Calculations on an O atom (bonded to 2 In, 1 Ga and 1 Zn; to 1 In, 1 Ga and 1 Zn without the defect; 3.09 Å from the defect) at an O vacancy (charge 0; the missing O was bonded to 2 In and 1 Ga; nearest metals Ga at 1.4 Å, In at 2.0 Å, In at 2.0 Å, Ga at 3.1 Å and Zn at 3.1 Å) in amorphous InGaZnO4 of low density (4.75 g/cm³) with HSE06 on r2SCAN geometries (remark: such values missed their lab check; a learned potential made the glass) yield a quadrupole coupling C_Q of ¹⁷O of -3.24 MHz.
With r2SCAN, we obtain for an O atom (bonded to 2 In and 1 Ga; 3.69 Å from the defect) at an O vacancy holding one H (charge +1; as H on metal; the missing O was bonded to 2 In and 1 Ga; nearest metals Ga at 1.7 Å, In at 2.1 Å, In at 2.3 Å, Ga at 3.4 Å and Ga at 3.5 Å) in amorphous InGaO_x (In/Ga = 1/2) (remark: such values missed their lab check; a learned potential made the glass) a quadrupole coupling C_Q of ¹⁷O of 5.51 MHz and a field-gradient asymmetry η of 0.37.
With r2SCAN, we obtain for an O atom (of a hydroxyl; neighbours Ga at 1.95 Å (which has 3 O), Zn at 2.05 Å (4 O); H at 0.970 Å; 0.97 Å from the defect) at interstitial H (charge -1; as a hydroxyl; nearest metals Ga at 2.5 Å, Zn at 2.6 Å, Zn at 2.7 Å, Ga at 2.7 Å and Ga at 3.6 Å) in amorphous GaZnO_x (Ga/Zn = 1/1) (remark: such values missed their lab check; a learned potential made the glass; metals trap two of the electrons; includes a lasting rearrangement of the glass) a quadrupole coupling C_Q of ¹⁷O of -7.11 MHz and a field-gradient asymmetry η of 0.73.
With LAK on r2SCAN geometries, we obtain for an O atom (bonded to 3 In; 1.94 Å from the defect) at interstitial H (charge +1; as a hydroxyl; nearest metals Ga at 2.5 Å, In at 2.6 Å, In at 2.9 Å, In at 3.0 Å and In at 3.1 Å) in amorphous InGaO_x (In/Ga = 3/1) (remark: such values missed their lab check; a learned potential made the glass) a quadrupole coupling C_Q of ¹⁷O of 3.29 MHz.
Calculations on an O atom (bonded to 4 Zn; 3.28 Å from the defect) at an O vacancy (charge +2; the missing O was bonded to 2 In and 2 Zn; nearest metals Zn at 2.3 Å, Zn at 2.3 Å, In at 2.7 Å, In at 3.0 Å and Zn at 3.0 Å) in amorphous InZnO_x (In/Zn = 1/2) with r2SCAN (remark: such values missed their lab check; a learned potential made the glass) yield a quadrupole coupling C_Q of ¹⁷O of -3.25 MHz and a field-gradient asymmetry η of 0.79.
Calculations on an O atom (bonded to 4 In; 3.21 Å from the defect) at two interstitial H from a split H2 (charge 0; as one H on metal and a hydroxyl; the metals nearest to either H are In at 1.7 Å, In at 2.7 Å, In at 2.8 Å, In at 2.9 Å and In at 3.2 Å) in In₂O₃ (amorphous) with r2SCAN (remark: such values missed their lab check; a learned potential made the glass; includes a lasting rearrangement of the glass) yield a quadrupole coupling C_Q of ¹⁷O of -1.66 MHz and a field-gradient asymmetry η of 0.57.
With HSE06 on r2SCAN geometries, we obtain for an O atom (bonded to 1 In, 1 Ga and 2 Zn; 2.85 Å from the defect) at an O vacancy holding one H (charge +1; as H on metal; the missing O was bonded to 2 In and 1 Ga; nearest metals In at 2.1 Å, In at 2.3 Å, Ga at 2.7 Å, Zn at 3.0 Å and Ga at 3.2 Å) in amorphous In-Ga-Zn oxide (In:Ga:Zn = 2:1:3) (remark: such values missed their lab check; a learned potential made the glass; includes a lasting rearrangement of the glass; the sign means little, as η is near 1) a quadrupole coupling C_Q of ¹⁷O of -2.16 MHz.
Calculations on an O atom (bonded to 3 Ga; 2.93 Å from the defect) at an O vacancy holding two H (charge +2; as one H on metal and a hydroxyl; the missing O was bonded to 3 Ga; nearest metals Ga at 1.8 Å, Ga at 1.8 Å, Ga at 2.3 Å, Ga at 2.9 Å and Ga at 3.3 Å) in Ga₂O₃ (amorphous) with r2SCAN (remark: such values missed their lab check; a learned potential made the glass) yield a quadrupole coupling C_Q of ¹⁷O of 5.43 MHz and a field-gradient asymmetry η of 0.14.
Calculations on an O atom (bonded to 2 In and 2 Ga; 2.99 Å from the defect) at interstitial H (charge +1; as a hydroxyl; nearest metals Ga at 2.5 Å, In at 2.7 Å, In at 2.7 Å, Ga at 2.8 Å and In at 3.1 Å) in amorphous In-Ga oxide (In:Ga = 1:1) with r2SCAN (remark: such values missed their lab check; a learned potential made the glass; the sign means little, as η is near 1) yield a quadrupole coupling C_Q of ¹⁷O of -2.60 MHz and a field-gradient asymmetry η of 0.98.
Calculations on an O atom (bonded to 3 In at 2.07 to 2.09 Å) in amorphous In-Zn oxide (In:Zn = 2:1) (defect-free, quenched sample 7) with r2SCAN (remark: such values missed their lab check; a learned potential made the glass) yield a quadrupole coupling C_Q of ¹⁷O of 4.35 MHz and a field-gradient asymmetry η of 0.48.
Calculations on an O atom (bonded to 2 In and 2 Ga at 1.93 to 2.20 Å) in amorphous InGaO_x (In/Ga = 2/1) (defect-free, melt-quenched sample 5) with r2SCAN (remark: such values missed their lab check; a learned potential made the glass) yield a quadrupole coupling C_Q of ¹⁷O of 1.34 MHz and a field-gradient asymmetry η of 0.58.
With r2SCAN, we obtain for an O atom (bonded to 3 Ga; 3.63 Å from the defect) at an O vacancy holding one H (charge -1; as H on metal; the missing O was bonded to 1 In and 2 Ga; nearest metals Ga at 1.8 Å, In at 2.1 Å, Ga at 2.1 Å, Ga at 3.4 Å and Ga at 3.6 Å) in amorphous InGaO_x (In/Ga = 1/5) (remark: such values missed their lab check; a learned potential made the glass; metals trap two of the electrons, and in HSE06 such forms are almost never as stable as charge +1) a quadrupole coupling C_Q of ¹⁷O of 5.41 MHz and a field-gradient asymmetry η of 0.44.
With HSE06 on r2SCAN geometries, we obtain for an O atom (bonded to 4 In; 3.54 Å from the defect) at an O vacancy (charge +2; the missing O was bonded to 4 In; nearest metals In at 2.4 Å, In at 2.4 Å, In at 2.6 Å, In at 2.7 Å and In at 3.6 Å) in amorphous In-Zn oxide (In:Zn = 5:1) (remark: such values missed their lab check; a learned potential made the glass) a quadrupole coupling C_Q of ¹⁷O of 2.59 MHz.
With HSE06 on r2SCAN geometries, we obtain for an O atom (bonded to 2 In and 2 Ga; 2.75 Å from the defect) at an O vacancy (charge 0; the missing O was bonded to 1 In and 3 Ga; nearest metals Ga at 1.5 Å, Ga at 2.0 Å, Ga at 2.4 Å, In at 2.5 Å and Ga at 3.2 Å) in amorphous In-Ga-Zn oxide (In:Ga:Zn = 1:4:1) (remark: such values missed their lab check; a learned potential made the glass; the sign means little, as η is near 1) a quadrupole coupling C_Q of ¹⁷O of -3.43 MHz.
Calculations on an O atom (bonded to 2 In and 2 Zn; 3.24 Å from the defect) at an O vacancy (charge 0; the missing O was bonded to 2 In and 2 Zn; nearest metals In at 1.4 Å, Zn at 1.7 Å, In at 2.6 Å, Zn at 2.7 Å and Zn at 3.0 Å) in amorphous InZnO_x (In/Zn = 1/1) with LAK on r2SCAN geometries (remark: such values missed their lab check; a learned potential made the glass; it may ionize in a larger cell) yield a quadrupole coupling C_Q of ¹⁷O of 2.43 MHz.
Calculations on an O atom (bonded to 1 In, 1 Ga and 1 Zn; 1.71 Å from the defect) at an O vacancy holding two H (charge +2; as one H on metal and a hydroxyl; the missing O was bonded to 4 Zn; nearest metals Zn at 1.8 Å, Zn at 2.1 Å, Zn at 2.7 Å, Zn at 2.9 Å and Ga at 3.5 Å) in amorphous indium gallium zinc oxide with an atomic ratio of In:Ga:Zn = 1:3:6 with HSE06 on r2SCAN geometries (remark: such values missed their lab check; a learned potential made the glass) yield a quadrupole coupling C_Q of ¹⁷O of 3.43 MHz.
With r2SCAN, we obtain for an O atom (bonded to 2 Ga and 1 Zn; 2.65 Å from the defect) at interstitial H (charge -1; as a hydroxyl; nearest metals Zn at 2.5 Å, Ga at 2.5 Å, Zn at 2.6 Å, Ga at 2.7 Å and Zn at 2.8 Å) in amorphous GaZnO_x (Ga/Zn = 1/2) (remark: such values missed their lab check; a learned potential made the glass; it may ionize in a larger cell; metals trap two of the electrons, and in HSE06 such forms are almost never as stable as charge +1) a quadrupole coupling C_Q of ¹⁷O of 4.95 MHz and a field-gradient asymmetry η of 0.24.
Calculations on an O atom (neighbours Zn at 1.88 Å (which has 3 O), Zn at 1.99 Å (4 O), In at 2.22 Å (5 O), In at 2.39 Å (6 O); 2.98 Å from the defect) at an O vacancy (charge +2; the missing O was bonded to 1 Ga and 2 Zn; nearest metals Zn at 2.1 Å, Zn at 2.3 Å, Ga at 2.9 Å, Zn at 3.1 Å and Zn at 3.2 Å) in amorphous In-Ga-Zn oxide (In:Ga:Zn = 1:1:4) with HSE06 on r2SCAN geometries (remark: such values missed their lab check; a learned potential made the glass) yield a quadrupole coupling C_Q of ¹⁷O of 1.69 MHz and a field-gradient asymmetry η of 0.73.
Calculations on an O atom (bonded to 3 In at 2.07 to 2.12 Å) in amorphous indium gallium zinc oxide with an atomic ratio of In:Ga:Zn = 3:2:1 (defect-free, melt-quenched sample 3) with r2SCAN (remark: such values missed their lab check; a learned potential made the glass) yield a quadrupole coupling C_Q of ¹⁷O of 5.72 MHz and a field-gradient asymmetry η of 0.34.
Calculations on an O atom (bonded to 3 In; 2.69 Å from the defect) at an O vacancy holding two H (charge 0; as two H on metals; the missing O was bonded to 3 In; nearest metals In at 1.9 Å, In at 2.1 Å, In at 2.3 Å, In at 3.1 Å and Ga at 3.4 Å) in amorphous In-Ga-Zn oxide (In:Ga:Zn = 2:1:1) with LAK on r2SCAN geometries (remark: such values missed their lab check; a learned potential made the glass) yield a quadrupole coupling C_Q of ¹⁷O of 3.59 MHz.
Calculations on an O atom (bonded to 1 Ga and 2 Zn; 3.63 Å from the defect) at an O vacancy (charge 0; the missing O was bonded to 2 In and 2 Zn; nearest metals Zn at 1.8 Å, In at 1.9 Å, Zn at 2.1 Å, In at 2.4 Å and Ga at 3.4 Å) in amorphous indium gallium zinc oxide with an atomic ratio of In:Ga:Zn = 4:2:3 with r2SCAN (remark: such values missed their lab check; a learned potential made the glass) yield a quadrupole coupling C_Q of ¹⁷O of 4.54 MHz and a field-gradient asymmetry η of 0.81.
With r2SCAN, we obtain for an O atom (bonded to 2 In and 1 Zn; 2.68 Å from the defect) at interstitial H (charge -1; as a hydroxyl; nearest metals Ga at 2.3 Å, Zn at 2.4 Å, In at 2.9 Å, Zn at 3.1 Å and In at 3.3 Å) in amorphous indium gallium zinc oxide with an atomic ratio of In:Ga:Zn = 2:1:2 (remark: such values missed their lab check; a learned potential made the glass; the structure isn't a minimum in HSE06; metals trap two of the electrons, and in HSE06 such forms are almost never as stable as charge +1; includes a lasting rearrangement of the glass) a quadrupole coupling C_Q of ¹⁷O of 3.63 MHz and a field-gradient asymmetry η of 0.45.
Calculations on an O atom (of a hydroxyl; neighbours Ga at 1.88 Å (which has 5 O), Zn at 2.09 Å (5 O); H at 0.966 Å; 0.97 Å from the defect) at interstitial H (charge -1; as a hydroxyl; nearest metals Ga at 2.4 Å, Zn at 2.7 Å, Ga at 2.7 Å, Ga at 3.0 Å and Zn at 3.1 Å) in amorphous GaZnO_x (Ga/Zn = 2/1) with LAK on r2SCAN geometries (remark: such values missed their lab check; a learned potential made the glass; metals trap two of the electrons) yield a quadrupole coupling C_Q of ¹⁷O of -7.06 MHz and a field-gradient asymmetry η of 0.42.
With r2SCAN, we obtain for an O atom (bonded to 1 In, 1 Ga and 1 Zn; 3.07 Å from the defect) at an O vacancy holding one H (charge +1; as H on metal; the missing O was bonded to 2 In and 1 Ga; nearest metals In at 1.9 Å, In at 2.1 Å, Ga at 2.8 Å, Zn at 3.3 Å and Ga at 3.4 Å) in amorphous indium gallium zinc oxide with an atomic ratio of In:Ga:Zn = 1:3:2 (remark: such values missed their lab check; a learned potential made the glass) a quadrupole coupling C_Q of ¹⁷O of -4.08 MHz and a field-gradient asymmetry η of 0.75.